Calculated properties

With HSE, we obtain for Gd3Pb7 (Cmmm) a volume per atom of 28.8 Å³ per atom. Calculations on chalcopyrite ZnSiP₂ (I4̄2d) with LDA yield a harmonic mean of the directional hole effective masses of 0.268 m_e. Experiment gives it a hole mass of 0.4 m_e. With r²SCAN, we obtain for rhombohedral Hg₃Ga₂O₆ (R3̄c) a heat of formation of -0.86 eV per atom. Calculations on Ta6W5Nb (Immm) with MACE-MPA-0 (machine-learned potential) yield a lowest optical phonon frequency at Γ (imaginary shown as negative) of 108.6 1/cm. Calculations on tetragonal ordered Mo₀.₅W₀.₅O₃ (P4mm) (-3% biaxial strain in the (001) plane) with GGA-PBEsol yield a lowest optical phonon frequency at Γ (imaginary shown as negative) of -151.9 1/cm. Calculations on tetragonal V₂Sn (I4/mmm) with PBEsol+DMFT yield a maximum long-time d-shell magnetic moment in the paramagnetic phase of 0.216 Bohr magnetons, a highest instantaneous on-site magnetic moment of the d electrons of 1.931 Bohr magnetons and an effective mass enhancement of 1.357. Calculations on ZrNi2Al5 (I4/mmm) with SCAN (remark: doubtful: it includes the strain energy of another functional's geometry) yield a heat of formation of -0.68 eV per atom. With TASK, we obtain for tetragonal Cu₂MnCl₄ (I4̄) a harmonic mean of the directional hole effective masses of 2.513 m_e and a max. atomic spin moment ms of 4.489 Bohr magnetons.